r2SCAN+SOC run on ScSn₂Zr₃ [P4̄m2], point defect Si_Sn, substituted fraction x = 1/8 finished: ΔE_sub = -0.38 eV